First-principles data

crystal  system  method  remark  result
formation of cyclo[C(CH2CH3)CH2CHCHCHCH]* and H* from cyclo[C(CH2CH3)CH2CH2CHCHCH]* on the Ru(10-15) facet  -  harmonic transition-state theory on RPBE//rev-vdW-DF2  -  log₁₀ of the forward rate constant kf (s⁻¹) at 200 °C 9.1; log₁₀ of the forward rate constant kf (s⁻¹) at 300 °C 9.7; log₁₀ of the forward rate constant kf (s⁻¹) at 400 °C 10.2; log10 of the reverse reaction rate per site in s⁻¹ at unit coverages and 300 °C 7.2; common logarithm of the reaction probability per molecule striking the surface from the gas at 300 °C 0.0
MoCl5* dissociation to MoCl4* + Cl* on O/Mo(110) with 10.7 O atoms/nm²  supercell area of 1.12 nm²  harmonic transition-state theory on rev-vdW-DF2  this method missed its lab check on clean surfaces' barriers; the layer rearranges into a higher form than its reference, and a lower one may exist; it may split as it lands; the layer has a lower arrangement that the search missed; further bonds break past the saddle  log₁₀ of the forward rate constant kf (s⁻¹) at 200 °C 6.3; log₁₀ of the forward rate constant kf (s⁻¹) at 300 °C 7.5; log₁₀ of the forward rate constant kf (s⁻¹) at 400 °C 8.3
BBB(a) → B2(a) + B(a) on the Rh(111) facet  -  harmonic transition-state theory on RPBE//rev-vdW-DF2  -  log₁₀ of the forward rate constant kf (s⁻¹) at 200 °C 6.6; log₁₀ of the forward rate constant kf (s⁻¹) at 300 °C 7.7; log₁₀ of the forward rate constant kf (s⁻¹) at 400 °C 8.5; log10 of the reverse reaction rate per site in s⁻¹ at unit coverages and 300 °C 8.9